DFT results

[DFT (LDA)] In2GaN2Sb in P3m1, trigonal: formation energy from the elements = -0.26 eV atom⁻¹
[DFT-PBEsol] NbVN2 in Pmm2, orthorhombic: formation energy from the elements = -1.28 eV atom⁻¹
[PET-OMat-S (machine-learned potential)] CoPd3 in P4/mmm, tetragonal: formation energy from the elements = 0.08 eV atom⁻¹
[DFT (LDA)] Au2PdPbO4 in I-4m2, tetragonal (remark: doubtful: it includes the strain energy of another functional's geometry): formation energy from the elements = -0.32 eV atom⁻¹
[SevenNet-l3i5 (machine-learned potential)] ordered Mg2Zr0.5Hf0.5O4 in C2/m, monoclinic: formation energy from the elements = -2.97 eV atom⁻¹
[r2SCAN+D3(BJ)] InSbSe3 in C2/m, monoclinic: formation energy from the elements = -0.46 eV atom⁻¹
[DFT (LDA)] HfMo5CN5 in P3m1 (remark: doubtful: it includes the strain energy of another functional's geometry): formation energy from the elements = -0.83 eV atom⁻¹
[DFT-PBE] TaOS in Cmmm, orthorhombic: formation energy from the elements = -1.67 eV atom⁻¹
[DFT-r2SCAN] PtCuAl in P3m1, trigonal (remark: doubtful: it includes the strain energy of another functional's geometry): formation energy from the elements = -0.37 eV atom⁻¹
[DFT-PBE] TiBiAl2O6 in R32, rhombohedral (remark: doubtful: it includes the strain energy of another functional's geometry): formation energy from the elements = -2.34 eV atom⁻¹
[DFT-PBE] LaScAl2O6 in R32, rhombohedral: formation energy from the elements = -3.16 eV atom⁻¹
[PET-OMat-S+D3(BJ) (machine-learned potential)] Y3Sc4N7 in C2/m, monoclinic: formation energy from the elements = -2.00 eV atom⁻¹
[RPBE] HfMo2N3 in P63/mmc (remark: doubtful: it includes the strain energy of another functional's geometry): formation energy from the elements = -0.46 eV atom⁻¹
[DFT-r2SCAN] Hf2Ni in I4/mcm: formation energy from the elements = -0.33 eV atom⁻¹
[AM05] B2 TiPd: formation energy from the elements = -0.46 eV atom⁻¹
[DFT-PBEsol] Mg2ZnAs2 in I4/mmm, tetragonal: formation energy from the elements = -0.25 eV atom⁻¹